HSE06//r2SCAN+rVV10 run on F adsorbed on clean diamond C(100)-2×1 with unbuckled dimers, 11.9 atoms/nm², reaction F(g) → F(surface), surface unit cell of 1.01 nm² (remark: r2SCAN+rVV10 missed its lab check on metals; r2SCAN+rVV10's magnetism here may be an artefact) finished: integral reaction energy at this coverage, averaged from zero coverage = -4.56 eV
dielectric-dependent r2SCAN hybrid on r2SCAN geometries run on gallium phosphide [F-43m], Frank partial of vacancy type, Burgers vector 1/3⟨111⟩, line along ⟨110⟩, fault plane (111), core structure: 5/7 ring, with every atom fourfold, dipole array with cores 16 Å apart (remark: not checked against measurements; the cell has little or no gap, so it may not be converged; an electronic state is unsure) finished: average line energy of the Ga- and P-terminated dislocation cores, sum of core, elastic strain and fault terms = 1.288 eV/Å
r2SCAN on r2SCAN+rVV10 geometries run on Ru(0001) slab with an ordered (2×2) overlayer of O adatoms in threefold hcp positions (¼ monolayer), C atom (in C5CrO5; bonded to O and Cr; one of 3 alike) of reacted Cr(CO)6 (split into C5CrO5 (on Ru) and CO (on Ru)), adsorption density 0.99 nm⁻² (remark: other products may be lower) finished: ground-state QTAIM charge of C = 0.96 e, Q_Bader of C (final state, incl. core-hole charge) = 0.35 e, core-hole-induced increase in the adsorbate's Bader electron count (overestimates CT) = 0.93, range of initial-state C 1s core-level shifts among like atoms (max − min) = 0.13 eV
LAK ΔSCF on r2SCAN geometries run on a-InGaZnO (In:Ga:Zn = 3:1:1), O atom (neighbours Ga at 1.89 Å (which has 4 O), Zn at 1.91 Å (5 O), In at 2.11 Å (5 O), In at 2.29 Å (5 O)), quenched structure 4, no defects (remark: not checked against measurements; a learned potential made the glass) finished: O 1s core-level binding energy shift relative to the O average in the defect-free film = 0.53 eV
r²SCAN run on amorphous In-Ga-Zn oxide (In:Ga:Zn = 1:2:1), Ga atom (bonded to 6 O; 3.86 Å from the defect) at interstitial H (charge -1; as H on metal; nearest metals Zn at 1.6 Å, In at 1.9 Å, Ga at 2.8 Å, In at 2.9 Å and In at 2.9 Å) (remark: not checked against measurements; a learned potential made the glass; usually not the lowest form at this charge; without the cell's charged background, about 0.2 eV higher per unit of positive charge; with the core hole its sign may differ) finished: initial-state contribution to the Ga 1s binding energy shift from the average over Ga atoms in the defect-free film = -0.59 eV, ΔEB(Ga 1s, initial state) with respect to the same site in the defect-free cell = -0.09 eV
r2SCAN+rVV10 run on polar orthorhombic (Pca21) Hf0.5Zr0.5O2 with Pb on 6.25% of the cation sites and compensating vacancies on 3.12% of the O sites, stress-free, one quasi-random Hf15Zr15Pb2O62 cell, uniform polarization reversal with oxygen crossing the cation planes, through Pbcm finished: mean anion displacement between the two polarization states, relative to the cations = 0.664 Å, average effective charge carried by an anion during switching = -2.09 e
scalar-relativistic r2SCAN run on an isolated pair of neutral Si and Mo atoms, lowest electronic state found, spin-unrestricted finished: number of spin-up minus spin-down electrons with the atoms 1.8 Å apart = 4
DD-PBE0 run on H interstitial in low-density amorphous InGaZnO4 (5.53 g/cm³), mean over sites, EF = Ec, versus ½H2 (remark: a learned potential made the glass; not checked against measurements) finished: formation energy in charge state +1 = -0.13 eV, DFE in charge state -1 (hydride only in charge state -1) = 0.36 eV
HSE06 (relaxed in HSE06) + transition-state theory with r2SCAN prefactors run on interstitial H in a non-crystalline In-Ga-Zn mixed oxide (In:Ga:Zn = 5:1:3 by moles of metal), sample average (remark: a learned potential made the glass; the activation energy is too high, to judge by measurements) finished: trap-limited defect diffusivity at 100 °C as log10(D in cm²/s), EF at the CBM, trapping in charge state -1 = -19.7, trap-limited defect diffusivity at 200 °C as log10(D in cm²/s), EF at the CBM, trapping in charge state -1 = -15.8, trap-limited defect diffusivity at 300 °C as log10(D in cm²/s), EF at the CBM, trapping in charge state -1 = -13.2, trap-limited defect diffusivity at 400 °C as log10(D in cm²/s), EF at the CBM, trapping in charge state -1 = -11.4
HSE06-D3(BJ)//r2SCAN+rVV10 run on otherwise H-covered 4H-SiC(0001) with bilayer steps, reaction NH3(g) → NH2* + H* (dissociative adsorption) at two neighbouring atoms of a step's edge (bare C and bare C), 2.62 nm² cell (remark: r2SCAN+rVV10 missed its lab check on barriers; a spin crossing wasn't calculated) finished: activation energy from the adsorbed state = 0.24 eV, relative energy of the transition state (zero = separated reactants) = -1.16 eV, reverse barrier = 1.80 eV
ωB97M-V/SMD//B3LYP-D4 run on OH⁻ attack in water that cleaves the Si–O bond of SiF3-OGe(OH)3 (a molecular model of SiGe oxide), extra explicit waters: 3, etchant: 1 M, mechanism: associative (remark: this method missed its lab check; the vibrations don't confirm a saddle) finished: ΔG_TS4 relative to the sum of the isolated reactants (Si-O scission, T = 25 °C) = -28.7 kJ mol⁻¹
r²SCAN run on fcc iridium [Fm-3m], Nb_Ir defect (remark: the same calculation in PBEsol missed its lab check) finished: relaxation volume ΔV_rel = 2.8 Å3, formation energy sensitivity to equibiaxial tensile strain in the (111) plane, ∂E_form/∂ε = -99 meV/%, dE_f/dε (uniaxial stress ∥ [100], tensile ε > 0) = -29 meV/%
transition-state theory on HSE06-D3(BJ)//r2SCAN+rVV10 (no better than guessing on published processes) run on Cu2O(100) with 5.6 bridging OH per nm² (a model of copper's native oxide) versus amorphous SiO2 with 4.1 OH per nm², initial uptake of dichlorobis(cyclopentadienyl)hafnium with no inhibitor, precursor at 10 Pa (remark: r2SCAN+rVV10 missed its lab check on sticking probabilities; first steps on ideal surfaces, not a film's selectivity; one patch of a glass that a learned potential made; the limits are for a further step that takes 1 s or no time; the reference surface relaxed to a lower form; the slab has a lower form; this approach missed its lab check on selectivity; uptake on SiO2 may be too low) finished: lower limit of log10 of the uptake rate on oxidised Cu over that on SiO2 at 150 °C = 0.0, upper bound on log10(rox-Cu/r_SiO2) at 150 °C = 1.8
LAK on r2SCAN geometries run on non-crystalline Ga-Zn oxide of metal composition Ga:Zn = 1:5, Zn atom (neighbours O at 1.94, 2.01, 2.05 and 2.11 Å; H at 1.73 Å; nearest metal Zn at 2.84 Å; 1.73 Å from the defect) at interstitial H (charge 0; as H on metal; nearest metals Zn at 1.7 Å, Zn at 1.8 Å, Zn at 3.0 Å, Zn at 3.2 Å and Zn at 3.3 Å) (remark: a learned potential made the glass; this form is never the stable one in HSE06) finished: atomic s spin population ρs in the PAW sphere = -0.006 electrons, l = 1 projected spin population in the atom's PAW augmentation sphere = 0.001 electrons, d component of the site-projected spin magnetisation (PAW sphere) = 0.085 electrons
HSE06 on r2SCAN geometries run on a-InGaZnO (In:Ga:Zn = 4:1:1), In atom (bonded to 5 O; 3.84 Å from the defect) at an O vacancy (charge +2; the missing O was bonded to 1 In, 1 Ga and 2 Zn; nearest metals In at 2.3 Å, Zn at 2.4 Å, Zn at 2.5 Å, Ga at 3.1 Å and Zn at 3.2 Å) (remark: such values missed their lab check, which had only other elements; a learned potential made the glass; includes a lasting rearrangement of the glass) finished: C_Q(¹¹⁵In) = 93 MHz
HSE06-D3(BJ)//r2SCAN+rVV10 run on amorphous SiO2 with 4.1 OH per nm², reaction Ru(chd)(CO)3 → Ru(chd)(CO)2* + CO (Ru(chd)(CO)3 = tricarbonyl(1,3-cyclohexadiene)ruthenium) at a full inhibitor layer of (dimethylamino)trimethylsilane (bound by SiMe3(NMe2) + H* → SiC3H9* + C2H7N; 2.8 per nm²), less one molecule per cell,, 1.45 nm² cell (remark: not checked against measurements; a product has no bond to the surface, and might desorb; one patch of a glass that a learned potential made; the slab has a lower form) finished: reaction energy from the separated reactants to the adsorbed products = 0.82 eV, reaction energy between isolated reactants and isolated products = 1.04 eV
PBEsol on r2SCAN+rVV10 geometries run on perovskite compound PbTiO3, (001)-oriented film under 0% biaxial strain, Amm2 phase, pseudocubic axes with a ≤ b (remark: this method missed its lab check) finished: optical dielectric constant ε_opt (E ∥ a) = 7.43, clamped-ion permittivity along the b axis = 7.43, ε^∞_cc = 7.73
r²SCAN run on antipolar Pbca-ZrO2 with 12.5% of the host cations replaced by indium and 3.12% of the oxygen sites left vacant to compensate, zero stress, one Zr28In4O62 special quasirandom structure (SQS) (remark: not checked against measurements) finished: pseudocubic lattice parameter, shortest axis = 5.071 Å, intermediate pseudocubic lattice parameter = 5.124 Å, longest edge of the pseudocubic cell = 5.266 Å
HSE06 on r2SCAN geometries run on silicon [Fd-3m], interstitial Fe at the perfect 60° dislocation, Burgers vector 1/2⟨110⟩, line along ⟨110⟩, glide plane (111), core structure: glide set, with a 5/7 ring and its core atoms paired along the line, one defect per 15.4 Å of line (remark: not checked against measurements) finished: stable q (core site, EF − EV = Eg/2) = 1 e, thermodynamically stable defect charge state in bulk, midgap Fermi level = 1 e, ε(+1/0) − E_VBM,bulk at the core = 0.65 eV, (+1/0) transition level above the bulk valence band maximum for the defect in bulk material = 0.75 eV
GGA-PBEsol run on amorphous Si3N4 with 4.3 NH2 and 4.3 NH per nm², band of the symmetric N-H stretch of hydrogen-bonded NH2 bonded to Si (mixed with the antisymmetric N-H stretch of weakly hydrogen-bonded NH2 bonded to Si; one mode per cell), 1.2 nm² cell (remark: such values missed their lab check in r2SCAN+rVV10; one small patch, and a learned potential made the glass) finished: harmonic normal-mode frequency = 3378 1/cm
ωB97M-V/SMD//B3LYP-D4 run on third transition state in the aqueous cleavage of the Si-N bond of Si(NH2)2(OH)-NH2 (a cluster model of silicon nitride) by acid hydrolysis with H3O⁺, 3 further explicit waters, etchant at 1 mol/L, associative path; at this point: Si-N breaks finished: Wiberg bond index (WBI) for the Si-N bond to the departing group = 0.08, intrinsic atomic orbital partial charge on the central silicon atom = 1.87 e, IAO partial charge of the leaving nitrogen atom = -0.86 e
r²SCAN run on amorphous In-Ga-Zn oxide (In:Ga:Zn = 1:3:6), O atom (bonded to 2 Ga and 1 Zn; 3.77 Å from the defect) at interstitial H (charge -1; as a hydroxyl; nearest metals Ga at 2.3 Å, Zn at 2.4 Å, Zn at 2.7 Å, Zn at 2.8 Å and In at 3.0 Å) (remark: such values missed their lab check; a learned potential made the glass; metals trap two of the electrons, and in HSE06 such forms are almost never as stable as charge +1) finished: NQCC C_Q for ¹⁷O = 5.27 MHz, η (EFG) = 0.53
r2SCAN+rVV10//rev-vdW-DF2 run on HCHO adsorbed on Si-terminated NiSi2(111) (remark: the same calculation in rev-vdW-DF2 missed its lab check) finished: adsorbate binding energy (negative = attractive) = -1.62 eV, formation energy w.r.t. CH4(g) + H2O(g) + H2(g) = 0.99 eV
HSE06 on r2SCAN geometries run on a-InGaZnO (In:Ga:Zn = 2:3:1), O atom (bonded to 1 In and 1 Ga at 1.79 to 2.06 Å), quenched structure 2, no defects (remark: such values missed their lab check; a learned potential made the glass; the sign means little, as η is near 1) finished: NQCC C_Q for ¹⁷O = -5.92 MHz
r2SCAN ΔSCF on r2SCAN+rVV10 geometries run on H/Si0.5Ge0.5(100)-(2×1) with two H per dimer, one on each atom, F atom (in F2Si; bonded to Si; one of 2 alike) of reacted SiF2 (inserted into a surface Ge-Si bond), adsorption density 0.82 nm⁻² (remark: its lab check passed, but had no case like this; one random arrangement of the alloy; other products may be lower) finished: binding energy Eb of the fluorine 1s level with respect to the vacuum level of the surface without adsorbates (calibrated to one measured line) = 690.77 eV
one-shot HSE06 on r2SCAN+rVV10 orbitals and geometries run on isolated slab with 8 metal-atom layers built from bulk P21/c HfO2 in the (011) orientation, 3 × (O → 2 F) per face per cell, cell area 37 Å² (remark: not checked against measurements; the k-mesh can miss a band edge) finished: E_vac − E_VBM averaged over both surfaces = 10.67 eV, mean of the top- and bottom-surface EAs = 4.58 eV, calculated band gap (counting any surface states) = 6.09 eV
r2SCAN+rVV10 run on P2O5-SiO2 glass with an atomic ratio Si:P of 8:1 (model composition Si32P4O74), one NH3 molecule, at one cell's bottleneck, in a ring of 8 Si, 1 P and 9 O atoms, centred 1.62 Å from the nearest atom of the undisturbed glass, closest contact N to Si 1.88 Å, at the transition state (remark: the glass is a bond-switching model; a lower path may be missing) finished: highest harmonic vibrational wavenumber of the guest in the rigid glass = 3510 1/cm, 2nd highest harmonic frequency of the guest (host atoms fixed) = 3400 1/cm, rigid-host harmonic frequency ω of guest mode 3 (in descending order of frequency) = 3280 1/cm, guest harm. vib. freq. (4th highest, glass fixed) = 1660 1/cm, guest harm. vib. freq. (5th highest, glass fixed) = 1600 1/cm, guest harm. vib. freq. (6th highest, glass fixed) = 1410 1/cm
LAK on r2SCAN geometries run on amorphous In-Ga-Zn oxide (In:Ga:Zn = 3:1:2), O atom (neighbours Ga at 1.85 Å (which has 3 O), Ga at 1.93 Å (4 O), Zn at 2.02 Å (4 O), Zn at 2.49 Å (5 O); 2.69 Å from the defect) at an O vacancy holding one H (charge +1; as H on metal; the missing O was bonded to 1 In, 1 Ga and 2 Zn; nearest metals Ga at 1.7 Å, In at 2.2 Å, Zn at 2.9 Å, Zn at 3.0 Å and Zn at 3.0 Å) (remark: such values missed their lab check; a learned potential made the glass; includes a lasting rearrangement of the glass) finished: NQCC C_Q for ¹⁷O = 4.22 MHz, η (EFG) = 0.24
optB88-vdW//rev-vdW-DF2 run on surface decomposition of SiBr2I* to SiBrI* + Br* on the Si termination of Mo5Si3(110) (remark: not checked against measurements) finished: ΔE of reaction with adsorbates at infinite separation = -0.94 eV
r²SCAN run on O vacancy with added S near the amorphous Al2O3/amorphous InGa3Zn2O8 interface, 0.3 Å into the a-InGa3Zn2O8 from interface 1 (remark: one site in one model; the glass itself may hold the carrier; includes a wider rearrangement of the stack; the same calculation in HSE06 missed its lab check) finished: ε(+2/0) − E_VBM, a-InGa3Zn2O8 = 0.68 eV
r²SCAN run on diamond-cubic Ge [Fd-3m], Ta on Ge's site, in its lowest form at each charge finished: elastic dipole P at charge -1, Fermi level at the valence band maximum, with Pij = P δij (positive for expansion of the host) = 4.4 eV
GGA-PBEsol run on Al_Ti in the TiN(001)/m-HfO2(010)/TiN(001) stack with 3.7 excess O per nm², at interface 1, in the electrode monolayer next to the oxide, with 5 N–defect and 1 O–defect bonds, 9.4×10¹³ cm⁻² (remark: one site in one model; only its sign was checked against measurements) finished: shift in electron barrier height (positive if the EWF increases) = 0.00 eV